Ag2GeTe3 (Cmc21); r²SCAN+rVV10 and r²SCAN (remark: signs depend on the cell's orientation); piezoelectric modulus e15: -0.01 C m⁻²; piezoelectric modulus e24: 0.01 C m⁻²; piezoelectric modulus e31: 0.01 C m⁻²; piezoelectric modulus e32: -0.20 C m⁻²; piezoelectric modulus e33: -0.16 C m⁻²
Mg6Ge2Si (Immm); HSE06 + SOC; relaxation-time-normalized electrical conductivity of the undoped crystal at 300 K: 0.00029 ×10¹⁸ per Ω m s; relaxation-time-normalized electrical conductivity of the undoped crystal at 600 K: 0.087 ×10¹⁸ per Ω m s; relaxation-time-normalized electrical conductivity of the undoped crystal at 900 K: 0.78 ×10¹⁸ per Ω m s
cubic caesium lithium molybdate, electrons as charge carriers; r²SCAN + SOC; highest power factor normalised by the relaxation time at 300 K: 17 ×10¹⁰ W/(m K² s); highest power factor normalised by the relaxation time at 600 K: 26 ×10¹⁰ W/(m K² s); highest power factor normalised by the relaxation time at 900 K: 26 ×10¹⁰ W/(m K² s)
Al2SbP (I-42d); r²SCAN and r²SCAN+rVV10 (remark: signs depend on the cell's orientation); ionic contribution to the Pockels coefficient r41: -0.44 pm/V; ionic contribution to the Pockels coefficient r63: -0.50 pm/V
AgHg2BS4 (Pmn21); r²SCAN; elastic stiffness C11: 91.0 GPa; elastic stiffness C12: 52.7 GPa; elastic stiffness C13: 48.3 GPa; elastic stiffness C22: 97.3 GPa; elastic stiffness C23: 51.4 GPa; elastic stiffness C33: 117 GPa
demicheleite-(I) (bismuth thioiodide), at 600 K; r²SCAN+rVV10; κL,b: 1.2 W/(m·K)
Cu2GaBSe4 (I-4); r²SCAN; max. thickness-shear k²: 0.1 %; maximum e31,f of a clamped film: 0.12 C m⁻²; energy-harvesting figure of merit FOM_max: 0.1 GPa
rubidium metaarsenite (Pbcm), at 300 K; r²SCAN; upper cut-off frequency enclosing 50% of the integrated spectral thermal conductivity κ(ω): 49 cm-1; upper cut-off frequency enclosing 90% of the integrated spectral thermal conductivity κ(ω): 321 cm-1
Pb8Zn(BO3)6 (R-3), hole carriers; HSE06 + SOC; 900 K Seebeck coefficient when doped to 1e+18 carriers per cubic centimeter: 767 μV K⁻¹; 900 K Seebeck coefficient when doped to 1e+19 carriers per cubic centimeter: 568 μV K⁻¹; 900 K Seebeck coefficient when doped to 1e+20 carriers per cubic centimeter: 370 μV K⁻¹; 900 K Seebeck coefficient when doped to 1e+21 carriers per cubic centimeter: 177 μV K⁻¹
molybdic anhydride (Pc); r²SCAN + SOC; 900 K thermoelectric power (TEP) without doping: -336 μV K⁻¹
RbY(SeO3)Cl2 (P-1); HSE06; high-frequency relative permittivity: 2.58; refractive index: 1.61; birefringence Δn: 0.083; reflectance in the transparent region below the gap: 0.054; electronic polarizability: 16.0 Å³ per formula unit
ZnScInS4 (Imma); r²SCAN; ωLO,max: 386 cm-1
Mg3SeS2 (Immm), at 600 K; r²SCAN; force from third-order IFCs as % of that from second-order IFCs at classical thermal displacements: 27; percentage contribution of four-phonon processes to the scattering of heat-carrying phonons: 18; tunnelling contribution as a percentage of thermal conductivity: 13
Cu2Ga2SeS3 (C2); r²SCAN; vibrational contribution to the free energy at 50 K: 37 meV per atom; vibrational contribution to the free energy at 100 K: 33 meV per atom; vibrational contribution to the free energy at 200 K: 16 meV per atom; vibrational contribution to the free energy at 298 K: -11 meV per atom; vibrational contribution to the free energy at 600 K: -137 meV per atom; vibrational contribution to the free energy at 1000 K: -362 meV per atom
BPSe4 (I-4); r²SCAN; elastic stiffness C11: 62.7 GPa; elastic stiffness C12: -0.1 GPa; elastic stiffness C13: 29.1 GPa; elastic stiffness C33: 56.3 GPa; elastic stiffness C44: 36.2 GPa; elastic stiffness C66: 16.6 GPa
Na2AgAs (Cmcm); r²SCAN + SOC (remark: The undoped crystal's own electrons and holes change the coefficient by 10 μV/K or more up to 10¹⁸ per cm³ at 900 K, and the second set's often at heavier doping and lower temperature too. Those values hang on the gap, and on giving electrons and holes the same relaxation time. r2SCAN usually makes a gap too narrow. HSE06 gives these bands a gap of 1.22 eV); intrinsic electron or hole concentration at 600 K: 4.2e+15 cm^-3; intrinsic electron or hole concentration at 900 K: 2.4e+17 cm^-3
Ba2OTe (Cmcm); r²SCAN+rVV10; cv at 298 K: 0.227 J/g·K
DyZn2 (Imma); r²SCAN; r.m.s. band velocity at the Fermi level: 0.50 ×10⁶ m/s; ω_log: 11 meV; ħω̄_2: 13 meV; electron-phonon coupling constant λ times mean square phonon energy: 83 meV²; phonon energy at 50% of the integrated e-ph coupling strength λ: 11 meV; maximum phonon energy: 26 meV
GeOSe (P21/c); r²SCAN and r²SCAN+rVV10; high-frequency relative permittivity: 4.65; ionic dielectric constant: 2.77; refractive index: 2.16; birefringence Δn: 0.619; reflectance in the transparent region below the gap: 0.134; electronic polarizability: 8.54 Å³ per formula unit
AgPt2S4 (P2/m), electrons as charge carriers; r²SCAN + SOC (remark: The undoped crystal's own electrons and holes change the coefficient by 10 μV/K or more up to 10¹⁸ per cm³ at 600 K and up to 10¹⁹ at 900 K, and the second set's often at heavier doping and lower temperature too. Those values hang on the gap, and on giving electrons and holes the same relaxation time. r2SCAN usually makes a gap too narrow. HSE06 gives these bands a gap of 1.12 eV); highest power factor normalised by the relaxation time at 300 K: 7.1 ×10¹⁰ W/(m K² s); highest power factor normalised by the relaxation time at 600 K: 24 ×10¹⁰ W/(m K² s); highest power factor normalised by the relaxation time at 900 K: 41 ×10¹⁰ W/(m K² s)
Ca2Pt3Si (R-3m); r²SCAN; total e–ph coupling constant: 0.47; share of the total EPC constant due to the three lowest-frequency phonon branches: 28 %; superconducting Tc: 0.80 K; Tc^aniso: 1.2 K; McMillan Tc: 0.95 K; Tc (Allen-Dynes): 0.97 K
VSiO(PO4)2 (P4/ncc), at 600 K; r²SCAN+U; lattice thermal conductivity κL: 2.4 W/(m·K); kL (no isotope scattering): 2.4 W/(m·K); lattice contribution to the thermal conductivity with 100 nm grains: 2.0 W/(m·K); phononic thermal diffusivity: 0.83 mm²/s; volumetric specific heat at constant volume: 2.91 MJ/(m³ K); heat-capacity-weighted anharmonic linewidth (% of frequency): 4.1
MgHg4Te5 (I-4m2), electrons as charge carriers; HSE06 + SOC; maximum power factor divided by relaxation time at 900 K with a Seebeck coefficient magnitude of at least 100 μV/K: 3.6 ×10¹⁰ W/(m K² s)
SmZrF7 (P21), at 300 K; r²SCAN; force from third-order IFCs as % of that from second-order IFCs at classical thermal displacements: 19; percentage contribution of four-phonon processes to the scattering of heat-carrying phonons: 36; tunnelling contribution as a percentage of thermal conductivity: 52
Y3AgGeS7 (P63); r²SCAN; average phonon frequency of the Ag atoms: 109 cm-1; average phonon frequency of the Y atoms: 127 cm-1; average phonon frequency of the Ge atoms: 214 cm-1; average phonon frequency of the S atoms: 243 cm-1
YMgInS4 (Imma); HSE06 + SOC; relaxation-time-normalized electrical conductivity of the undoped crystal at 900 K: 0.00017 ×10¹⁸ per Ω m s
BiRuF6 (R-3); r²SCAN and HSE06; static k value: 9.2
ZrNi2Si2 (I4/mmm); r²SCAN; average self-force constant of Zr: 129 N/m; average self-force constant of Ni: 172 N/m; average self-force constant of Si: 225 N/m
orthorhombic CZSiS, hole carriers; r²SCAN + SOC; 900 K Seebeck coefficient when doped to 1e+18 carriers per cubic centimeter: 733 μV K⁻¹; 900 K Seebeck coefficient when doped to 1e+19 carriers per cubic centimeter: 535 μV K⁻¹; 900 K Seebeck coefficient when doped to 1e+20 carriers per cubic centimeter: 341 μV K⁻¹; 900 K Seebeck coefficient when doped to 1e+21 carriers per cubic centimeter: 170 μV K⁻¹
Ba2HBr2F (P-4m2); r²SCAN+rVV10; cv at 298 K: 0.283 J/g·K
lithium ozonide (Imm2); r²SCAN; magnetic moment per atom: 0.00 μB/atom
Cu2MgSiSe3S (Cm); r²SCAN; Kurtz–Perry effective second-harmonic generation coefficient dKP: 8.60 pm/V; maximum second-order NLO coefficient d for co-polarized fundamental and SH waves: 13.8 pm/V; Miller's delta: 0.042 pm/V